## diffusion of ruthenium along a Σ7 (321)[-111] symmetrical tilt grain boundary in face-centered cubic iridium
RPBE results
remark: the same calculation in r2SCAN missed its lab check
sum of migration energy along [-111] and any defect formation energy: 2.70 eV
sum of migration energy along [1-45] and any defect formation energy: 2.73 eV

## Pd transport along the Σ11 (113)/[1-10] symmetric tilt grain boundary in face-centred cubic Rh
RPBE results
remark: the same calculation in r2SCAN missed its lab check
sum of migration energy along [1-10] and any defect formation energy: 2.24 eV
sum of migration energy along [33-2] and any defect formation energy: 3.08 eV
minimum activation energy over directions, referenced to bulk diffusion: -1.07 eV
Qgb,min − Q_bulk + E_seg: -1.23 eV

## diffusive transport of carbon along the Σ3[1-10](111) symmetric tilt GB in tantalum (bcc)
PBEsol results
remark: the same calculation in r2SCAN missed its lab check
sum of migration energy along [1-10] and any defect formation energy: 2.31 eV
sum of migration energy along [11-2] and any defect formation energy: 2.31 eV
minimum activation energy over directions, referenced to bulk diffusion: 0.70 eV
Qgb,min − Q_bulk + E_seg: -0.15 eV

## hydrogen diffusion along the (10-12)[1-210] symmetric tilt grain boundary in hexagonal close-packed ruthenium
RPBE results
remark: the same calculation in r2SCAN missed its lab check
sum of migration energy along [1-210] and any defect formation energy: 0.27 eV
sum of migration energy along [10-1-1] and any defect formation energy: 0.71 eV
minimum activation energy over directions, referenced to bulk diffusion: -0.22 eV
Qgb,min − Q_bulk + E_seg: -0.30 eV